First-principles data

compound	space group	system	theory	result
orthorhombic nickel gallium arsenide Ni3Ga2As (011) surface	Pnma	no spin	PBEsol	γ_surf 1.5 J/m2
orthorhombic strontium zinc telluride SrZnTe2	Pnma	-	r²SCAN	density ρ 4.98 g/cm^3; ΔE vs. competing phases 181 meV per atom; E_coh 3.08 eV per atom
monoclinic MnZrGeN3	Pm	-	r²SCAN	formation enthalpy -0.9 eV per atom
cubic Mg-Cu-Al compound MgCu23Al8	Fm-3m	-	r²SCAN	shear modulus of elasticity 36.2 GPa; modulus of elasticity 100 GPa
rhombohedral magnesium vanadium oxide MgVO2	R-3m	transition: either	HSE06 fit to orders	θ_CW (HSE06, fit to magnetic configurations) -1606 K
rhombohedral calcium zinc cobalt oxide Ca3ZnCoO6	R-3c	-	r2SCANh	E_g (r2SCANh) 2.14 eV; difference between the direct and fundamental band gaps (r2SCANh) 0.08 eV
orthorhombic potassium cobalt oxide K2CoO3	Cmcm	-	r²SCAN	total magnetic moment per atom 0.0 μ_B/atom
trigonal TiTaB2N (10-12) surface	P3m1	-	PBEsol	γ_surf 3.1 J/m2
TiCo3B	P4/mbm	-	r²SCAN	incompressibility 229 GPa
Zr6SnSi2	Immm	-	r²SCAN	density ρ 6.44 g/cm^3; ΔE vs. competing phases 108 meV per atom; E_coh 5.84 eV per atom; DOS at E_F 0.72 per eV per atom
triclinic silver rhodium hafnium oxide Ag3RhHfO5	P-1	-	r²SCAN	formation enthalpy -1.4 eV per atom
rhombohedral copper scandium gallium oxide CuScGaO4	R3m	-	r2SCAN+U	average volume per atom 11 Å³/atom